Computed values

[r2SCAN ΔSCF on r2SCAN+rVV10 geometries] α-cristobalite SiO₂(101) with 4.9 Q³ silanols/nm², Si atom (in Cl2Si; bonded to 2 Cl, and to O and Si of the surface) of reacted SiCl2 (turned into Cl2HOSi (with OH from the slab, on Si)), surface concentration Γ = 0.61 nm⁻² (remark: its lab check passed, but had no case like this; other products may be lower): core-level Si 2p3/2 binding energy (from the vacuum level of the adsorbate-free surface, calibrated to one measured line) = 108.13 eV, core-level Si 2p3/2 binding-energy shift (relative to the substrate's own line) = -0.51 eV, initial-state part of the Si 2p3/2 shift (relative to the substrate's own line) = 0.06 eV, final-state (screening) part of the Si 2p3/2 shift (relative to the substrate's own line) = -0.57 eV
[r2SCAN ΔSCF on r2SCAN+rVV10 geometries] bare Si(100), with buckled dimers (p(2×2)), surface Si atom (bonded to 3 Si, and to In of the adsorbate; 0.3 Å below the adsorbate-free surface's top heavy atom; one of 2 alike) beside reacted InMe3 (split into CH3In (on Si) and 2 × CH3 (on Si)), coverage 0.85 per nm² (remark: its lab check passed, but had no case like this; other products may be lower): core-level Si 2p3/2 binding energy (from the vacuum level of the adsorbate-free surface, calibrated to one measured line) = 104.09 eV, core-level Si 2p3/2 binding-energy shift (relative to the substrate's own line) = -0.16 eV, initial-state part of the Si 2p3/2 shift (relative to the substrate's own line) = -0.07 eV, final-state (screening) part of the Si 2p3/2 shift (relative to the substrate's own line) = -0.09 eV
[RPBE ΔSCF on r2SCAN+rVV10 geometries] clean Si-Co-Si trilayer-terminated CoSi₂(111), surface Si atom (bonded to 3 Co and Si, and to N of the adsorbate; 0.1 Å above the adsorbate-free surface's top heavy atom) beside intact adsorbed N2O, surface concentration Γ = 0.91 nm⁻² (remark: its lab check passed, but had no case like this; at best metastable, as a reacted form is lower): core-level Si 2p3/2 binding energy (from the Fermi level, calibrated to one measured line) = 99.58 eV, core-level Si 2p3/2 binding-energy shift (relative to the substrate's own line) = 0.08 eV
[PBEsol ΔSCF on r2SCAN+rVV10 geometries] pristine (010) facet of Pnma NiSi (smallest lattice constant b), surface Si atom (bonded to 4 Ni and Si, and to Cl of the adsorbate; 0.1 Å above the adsorbate-free surface's top heavy atom) beside reacted PCl3 (split into Cl2P (on Ni and Si) and Cl (on Si)), surface concentration Γ = 0.89 nm⁻² (remark: its lab check passed, but had no case like this; the thin slab distorts; the surface is metastable, as it has a lower form; other products may be lower): core-level Si 2p3/2 binding energy (from the Fermi level, calibrated to one measured line) = 100.03 eV, core-level Si 2p3/2 binding-energy shift (relative to the substrate's own line) = 0.26 eV